First-principles data

Within ωB97M-V/C-PCM//B3LYP-D4, the aqueous cleavage of the Si-Si bond of SiH3-SiH3 (a cluster model of silicon) by HF2⁻ with NH4⁺ (1 M pre-complexed etchant, +3 explicit H2O, associative route) (remark: this method missed its lab check) is found to have an activation free energy at 25 °C (largest rise from the reactants or any earlier minimum) of 107.9 kJ mol⁻¹ and a log10 of the Eyring rate constant per bond (s⁻¹) at 25 °C and 1 M preassociated etchant of -6.1.

H3PO4-assisted hydrolysis of the Si-O bond in Si(OH)3-OB(OH)2 (a borosilicate glass cluster model) in aqueous solution (associative attack at 1 molar etchant, with 3 more water molecules included explicitly) was studied in r2SCAN-D4/SMD//B3LYP-D4 (remark: this method missed its lab check), where its activation free energy at 25 °C (largest rise from the reactants or any earlier minimum) equals 62.3 kJ mol⁻¹ and its log10 of the Eyring rate constant per bond (s⁻¹) at 25 °C and 1 M etchant equals 1.9.

Within LC-ωPBE-D3(BJ)/SMD//B3LYP-D4, the aqueous oxidation of the Ge-H bond of GeH(GeH3)2-H (a cluster model of germanium) by H2O2 with HCl (one-step oxidation by 1 molar preassociated etchant with 3 added explicit waters) (remark: this method missed its lab check; B3LYP-D4 and ωB97M-V disagree, so the saddle may be misplaced; ωB97M-V's barriers for Ge and SiGe are far above those from measured etch rates) is found to have an activation free energy at 25 °C (largest rise from the reactants or any earlier minimum) of 145.3 kJ mol⁻¹ and a log10 of the Eyring rate constant per bond (s⁻¹) at 25 °C and 1 M preassociated etchant of -12.7.

Within r2SCAN-D4/SMD//B3LYP-D4, H3O⁺-mediated Si–N hydrolysis in the SiN_x cluster model Si(NH2)2F-NHSiH3 in aqueous acid (no further explicit waters, etchant at 1 mol/L, an alternative to the lowest path found, associative path) (remark: this method missed its lab check; with so few waters the separated reactants lie too high, so the etchant seems too reactive; ωB97M-V's Si-N barriers are far below those from measured etch rates) is found to have an activation free energy at 25 °C (largest rise from the reactants or any earlier minimum) of 133.3 kJ mol⁻¹.

the aqueous cleavage of the Si-O bond of SiH2(OSiH3)-OSiH3 (a cluster model of hydrogen silsesquioxane) by H3PO4 (3 further explicit waters, etchant at 1 mol/L, an alternative to the lowest path found, associative path) was studied in ωB97M-V/SMD//B3LYP-D4 (remark: this method missed its lab check), where its activation free energy at 25 °C (largest rise from the reactants or any earlier minimum) equals 75.6 kJ mol⁻¹.

Within PBE0-D3(BJ)/SMD//B3LYP-D4, the aqueous cleavage of the Ti-N bond of Ti(OH)3-NHTi(OH)3 (a cluster model of the oxidised surface of a nitride of Ti) by HO2⁻ (keeping its O-O bond) (3 further explicit waters, etchant at 1 mol/L, a path on which the metal first binds the new group) (remark: this method missed its lab check; a lower path may exist; the metal has fewer neighbors than in many solids, so may react far more easily than its film; the metal may hold too few waters; ωB97M-V's barriers on metals are below measured ones; forms with a further bridge, which can be much lower, were left out) is found to have an effective activation Gibbs energy at 25 °C (maximum rise above the lowest preceding minimum, reactants and off-path minima included) of 34.2 kJ mol⁻¹ and a log10 of the Eyring rate constant per bond (s⁻¹) at 25 °C and 1 M etchant of 6.8.

Within LC-ωPBE-D3(BJ)/SMD//B3LYP-D4, aqueous Si-Ge scission with HF2⁻ as the etching species (SiHF2-GeH3 cluster for SiGe) (associative attack at 1 molar etchant, with 3 more water molecules included explicitly) (remark: this method missed its lab check; ωB97M-V's barriers for Ge and SiGe are far above those from measured etch rates) is found to have an activation free energy at 25 °C (largest rise from the reactants or any earlier minimum) of 60.4 kJ mol⁻¹ and a log10 of the Eyring rate constant per bond (s⁻¹) at 25 °C and 1 M etchant of 2.2.

Within ωB97M-V/C-PCM//B3LYP-D4, Si–O scission in Si(OH)2F-OH(aq) by HF + H3O⁺ (1 M pre-complexed etchant, +3 explicit H2O, associative route) (remark: this method missed its lab check) is found to have an activation free energy at 25 °C (largest rise from the reactants or any earlier minimum) of 54.8 kJ mol⁻¹ and a log10 of the Eyring rate constant per bond (s⁻¹) at 25 °C and 1 M preassociated etchant of 3.2.

Within ωB97M-V/C-PCM//B3LYP-D4, aqueous-phase Si–Cl bond breaking by F⁻ attack on a SiH(SiH3)2–Cl cluster representing silicon after halogen etching (explicit solvation by 3 further H2O, 1 mol dm⁻³ etchant, associative mechanism as an alternative to the lowest route found) (remark: this method missed its lab check; rough, as a constrained structure stands in for a saddle) is found to have an activation free energy at 25 °C (largest rise from the reactants or any earlier minimum) of 37.3 kJ mol⁻¹.

Within r2SCAN-D4/SMD//B3LYP-D4, HF-mediated Si–Ge bond scission in the SiGe model cluster SiH(SiH3)2-GeH3 in water (associative attack at 1 molar etchant, with 3 more water molecules included explicitly) (remark: this method missed its lab check; ωB97M-V's barriers for Ge and SiGe are far above those from measured etch rates) is found to have an activation free energy at 25 °C (largest rise from the reactants or any earlier minimum) of 105.8 kJ mol⁻¹ and a log10 of the Eyring rate constant per bond (s⁻¹) at 25 °C and 1 M etchant of -5.7.

the aqueous cleavage of the Si-H bond of Si(SiH3)3-H (a cluster model of silicon) by HO2⁻ (keeping its O-O bond) (3 further explicit waters, etchant at 1 mol/L, associative path) was studied in DLPNO-CCSD(T)/CBS//B3LYP-D4 plus ωB97M-V/SMD solvation (remark: this method missed its lab check), where its activation free energy at 25 °C (largest rise from the reactants or any earlier minimum) equals 89.2 kJ mol⁻¹ and its log10 of the Eyring rate constant per bond (s⁻¹) at 25 °C and 1 M etchant equals -2.8.

Within LC-ωPBE-D3(BJ)/SMD//B3LYP-D4, Si–Ge bond oxidation by peracetic acid in water (SiH2(OH)–Ge(SiH3)3 cluster model of SiGe) (alternative to the lowest reaction path found, via single-step oxidation, 3 extra explicit waters, c(etchant) = 1 mol/L) (remark: this method missed its lab check; ωB97M-V's barriers for Ge and SiGe are far above those from measured etch rates) is found to have an activation free energy at 25 °C (largest rise from the reactants or any earlier minimum) of 132.6 kJ mol⁻¹.

Within PBE0-D3(BJ)/SMD//B3LYP-D4, the aqueous cleavage of the Hf-N bond of Hf(OH)3-NH2 (a cluster model of the oxidised surface of a nitride of Hf) by H2O2 (keeping its O-O bond) (3 further explicit waters, etchant at 1 mol/L, a path on which the metal first binds the new group) (remark: this method missed its lab check; the metal has fewer neighbors than in many solids, so may react far more easily than its film; the metal may hold too few waters; ωB97M-V's barriers on metals are below measured ones) is found to have an activation free energy at 25 °C (largest rise from the reactants or any earlier minimum) of 47.6 kJ mol⁻¹ and a log10 of the Eyring rate constant per bond (s⁻¹) at 25 °C and 1 M etchant of 4.5.

aqueous Y-O scission with HF2⁻ as the etching species (Y(OH)F(H2O)-OY(OH)2(H2O) cluster for Y2O3) (explicit solvation by 3 extra H2O, etchant conc. 1 M, alternate mechanism to the lowest found, via initial addition of the new ligand to the metal) was studied in ωB97M-V/SMD//B3LYP-D4 (remark: this method missed its lab check; the metal has fewer neighbors than in many solids, so may react far more easily than its film; the metal may hold too few waters; ωB97M-V's barriers on metals are below measured ones; forms with a further bridge, which can be much lower, were left out), where its activation free energy at 25 °C (largest rise from the reactants or any earlier minimum) equals 50.3 kJ mol⁻¹.

Within ωB97M-V/SMD//B3LYP-D4, the aqueous cleavage of the Ge-Si bond of Ge(SiH3)(OH)2-SiH3 (a cluster model of SiGe) by HF2⁻ (no further explicit waters, etchant at 1 mol/L, associative path) (remark: this method missed its lab check; with so few waters the separated reactants lie too high, so the etchant seems too reactive; ωB97M-V's barriers for Ge and SiGe are far above those from measured etch rates) is found to have an activation free energy at 25 °C (largest rise from the reactants or any earlier minimum) of 115.9 kJ mol⁻¹, a log10 of the Eyring rate constant per bond (s⁻¹) at 25 °C and 1 M etchant of -7.5 and a dilute-limit log k at 25 °C (k = second-order Eyring rate constant per bond in M⁻¹ s⁻¹) of -7.5.

the HF-induced Si-Si cleavage of the SiGe model cluster SiH(GeH3)(SiH3)-SiH3 in water (associative attack at 1 molar etchant, with 3 more water molecules included explicitly) was studied in ωB97M-V/SMD//B3LYP-D4 (remark: this method missed its lab check), where its activation free energy at 25 °C (largest rise from the reactants or any earlier minimum) equals 121.0 kJ mol⁻¹, its log10 of the Eyring rate constant per bond (s⁻¹) at 25 °C and 1 M etchant equals -8.4 and its dilute-limit log k at 25 °C (k = second-order Eyring rate constant per bond in M⁻¹ s⁻¹) equals -8.4.

the aqueous cleavage of the Si-N bond of Si(NH2)3-NHSiH3 (a cluster model of silicon nitride) by water (helped by NH3) (3 further explicit waters, etchant at 1 mol/L, associative path) was studied in r2SCAN-D4/SMD//B3LYP-D4 (remark: this method missed its lab check; ωB97M-V's Si-N barriers are far below those from measured etch rates), where its activation free energy at 25 °C (largest rise from the reactants or any earlier minimum) equals 50.4 kJ mol⁻¹ and its log10 of the Eyring rate constant per bond (s⁻¹) at 25 °C and 1 M etchant equals 4.0.

the aqueous cleavage of the Hf-O bond of Hf(OH)3-OHf(OH)3 (a cluster model of HfO2) by acid hydrolysis with H3O⁺ (no further explicit waters, etchant at 1 mol/L, hydrolysis) was studied in ωB97M-V/SMD//B3LYP-D4 (remark: this method missed its lab check; the metal has fewer neighbors than in many solids, so may react far more easily than its film; the metal may hold too few waters; with so few waters the separated reactants lie too high, so the etchant seems too reactive; ωB97M-V's barriers on metals are below measured ones; forms with a further bridge, which can be much lower, were left out), where its activation free energy at 25 °C (largest rise from the reactants or any earlier minimum) equals 67.0 kJ mol⁻¹ and its log10 of the Eyring rate constant per bond (s⁻¹) at 25 °C and 1 M etchant equals 1.1.

the aqueous cleavage of the Si-F bond of Si(SiH3)3-F (a cluster model of silicon after a halogen's etch) by HO2⁻ (keeping its O-O bond) (associative attack at 1 molar etchant, with 3 more water molecules included explicitly) was studied in r2SCAN-D4/SMD//B3LYP-D4 (remark: this method missed its lab check), where its effective activation Gibbs energy at 25 °C (maximum rise above the lowest preceding minimum, reactants and off-path minima included) equals 38.5 kJ mol⁻¹ and its log10 of the Eyring rate constant per bond (s⁻¹) at 25 °C and 1 M etchant equals 6.1.

Within LC-ωPBE-D3(BJ)/SMD//B3LYP-D4, the Si-O bond-breaking step in wet etching of low-k OSG (modeled by the Si(CH3)(OH)2-OH cluster) by HF plus H3O⁺ in water (1 M pre-complexed etchant, +3 explicit H2O, associative route) (remark: this method missed its lab check) is found to have an activation free energy at 25 °C (largest rise from the reactants or any earlier minimum) of 69.0 kJ mol⁻¹ and a log10 of the Eyring rate constant per bond (s⁻¹) at 25 °C and 1 M preassociated etchant of 0.7.

the aqueous-phase reaction of HF with SiH(NH2)2–NHSiH3 (hydrogen-rich nitride or polysilazane cluster model) that breaks the Si–N bond (associative attack at 1 molar etchant, with 3 more water molecules included explicitly) was studied in PBE0-D3(BJ)/SMD//B3LYP-D4 (remark: this method missed its lab check; probably overstates the barrier, as another protonated group would leave first; ωB97M-V's Si-N barriers are far below those from measured etch rates), where its activation free energy at 25 °C (largest rise from the reactants or any earlier minimum) equals 61.6 kJ mol⁻¹ and its log10 of the Eyring rate constant per bond (s⁻¹) at 25 °C and 1 M etchant equals 2.0.

the aqueous cleavage of the Y-O bond of Y(OH)F(H2O)-OY(OH)2(H2O) (a cluster model of Y2O3) by OH⁻ (3 further explicit waters, etchant at 1 mol/L, hydrolysis) was studied in ωB97M-V/SMD//B3LYP-D4 (remark: this method missed its lab check; the metal has fewer neighbors than in many solids, so may react far more easily than its film; the metal may hold too few waters; ωB97M-V's barriers on metals are below measured ones; forms with a further bridge, which can be much lower, were left out), where its activation free energy at 25 °C (largest rise from the reactants or any earlier minimum) equals 42.0 kJ mol⁻¹ and its log10 of the Eyring rate constant per bond (s⁻¹) at 25 °C and 1 M etchant equals 5.4.

Within PBE0-D3(BJ)/SMD//B3LYP-D4, the aqueous cleavage of the Ti-N bond of Ti(OH)3-NH2 (a cluster model of the oxidised surface of a nitride of Ti) by HO2⁻ (keeping its O-O bond) (3 further explicit waters, etchant at 1 mol/L, a path on which the metal first binds the new group) (remark: this method missed its lab check; the metal has fewer neighbors than in many solids, so may react far more easily than its film; the metal may hold too few waters; ωB97M-V's barriers on metals are below measured ones) is found to have an activation free energy at 25 °C (largest rise from the reactants or any earlier minimum) of 41.6 kJ mol⁻¹ and a log10 of the Eyring rate constant per bond (s⁻¹) at 25 °C and 1 M etchant of 5.5.

Within r2SCAN-D4/SMD//B3LYP-D4, the aqueous cleavage of the Si-O bond of Si(CH2NH2)(OH)2-OSiH3 (a cluster model of a low-k film or a silane's monolayer) by acid hydrolysis with H3O⁺ (associative attack at 1 molar etchant, with 3 more water molecules included explicitly) (remark: this method missed its lab check) is found to have an activation free energy at 25 °C (largest rise from the reactants or any earlier minimum) of 63.9 kJ mol⁻¹ and a log10 of the Eyring rate constant per bond (s⁻¹) at 25 °C and 1 M etchant of 1.6.

Within r2SCAN-D4/SMD//B3LYP-D4, the aqueous cleavage of the Si-N bond of SiF2-NH in the ring SiF2NH(SiH2NH)2 (a cluster model of silicon nitride) by HF (3 further explicit waters, etchant at 1 mol/L, associative path) (remark: this method missed its lab check; ωB97M-V's Si-N barriers are far below those from measured etch rates) is found to have an activation free energy at 25 °C (largest rise from the reactants or any earlier minimum) of 45.5 kJ mol⁻¹ and a log10 of the Eyring rate constant per bond (s⁻¹) at 25 °C and 1 M etchant of 4.8.

Ge(OSiH3)2(SiH3)-SiH3 + HF2⁻(aq) (Ge–Si cleavage, cluster model of SiGe under native oxide) (associative attack at 1 molar etchant, with 3 more water molecules included explicitly) was studied in r2SCAN-D4/SMD//B3LYP-D4 (remark: this method missed its lab check; rough, as its top isn't a saddle; ωB97M-V's barriers for Ge and SiGe are far above those from measured etch rates), where its activation free energy at 25 °C (largest rise from the reactants or any earlier minimum) equals 141.8 kJ mol⁻¹ and its log10 of the Eyring rate constant per bond (s⁻¹) at 25 °C and 1 M etchant equals -12.1.

Si–N bond cleavage in the silicon oxynitride cluster model Si(OSiH3)2(OH)-NHSiH3 by H3PO4 in aqueous solution (associative attack at 1 molar etchant, with 3 more water molecules included explicitly) was studied in ωB97M-V/C-PCM//B3LYP-D4 (remark: this method missed its lab check; ωB97M-V's Si-N barriers are far below those from measured etch rates), where its activation free energy at 25 °C (largest rise from the reactants or any earlier minimum) equals 42.8 kJ mol⁻¹ and its log10 of the Eyring rate constant per bond (s⁻¹) at 25 °C and 1 M etchant equals 5.3.

Within PBE0-D3(BJ)/SMD//B3LYP-D4, the aqueous cleavage of the Si-Si bond of SiH(SiH3)2-SiH3 (a cluster model of silicon) by water (3 further explicit waters, in pure water, an alternative to the lowest path found, direct path with no adduct) (remark: this method missed its lab check) is found to have an activation free energy at 25 °C (largest rise from the reactants or any earlier minimum) of 137.2 kJ mol⁻¹.

the Si-O bond-breaking step in wet etching of low-k OSG (modeled by the Si(CH3)3-OH cluster) by HF plus H3O⁺ in water (3 more waters included explicitly, 1 mol dm⁻³ etchant with its components already associated, proceeds directly with no adduct) was studied in ωB97M-V/SMD//B3LYP-D4 (remark: this method missed its lab check), where its activation free energy at 25 °C (largest rise from the reactants or any earlier minimum) equals 53.4 kJ mol⁻¹ and its log10 of the Eyring rate constant per bond (s⁻¹) at 25 °C and 1 M preassociated etchant equals 3.4.

the cleavage of the Si–Si bond in the Si cluster model Si(OH)3-SiH3 by HF in water (explicit solvation by 4 further H2O, 1 mol dm⁻³ etchant, associative mechanism as an alternative to the lowest route found) was studied in PBE0-D3(BJ)/SMD//B3LYP-D4 (remark: this method missed its lab check), where its activation free energy at 25 °C (largest rise from the reactants or any earlier minimum) equals 69.7 kJ mol⁻¹.

the cleavage of the Si–H bond in the SiH(SiH3)2–H cluster model of silicon by F⁻ in aqueous solution (associative attack at 1 molar etchant, with 3 more water molecules included explicitly) was studied in ωB97M-V/SMD//B3LYP-D4 (remark: this method missed its lab check), where its activation free energy at 25 °C (largest rise from the reactants or any earlier minimum) equals 117.4 kJ mol⁻¹, its log10 of the Eyring rate constant per bond (s⁻¹) at 25 °C and 1 M etchant equals -7.8 and its dilute-limit log k at 25 °C (k = second-order Eyring rate constant per bond in M⁻¹ s⁻¹) equals -7.8.

Si-H scission by H2O (aq., Si(GeH3)2(OH)-H cluster for SiGe) (associative mechanism, in pure water, 3 extra water molecules treated explicitly) was studied in ωB97M-V/C-PCM//B3LYP-D4 (remark: this method missed its lab check), where its activation free energy at 25 °C (largest rise from the reactants or any earlier minimum) equals 108.9 kJ mol⁻¹ and its log10 of the pseudo-first-order Eyring rate constant per bond in s⁻¹ at 25 °C in pure water equals -6.3.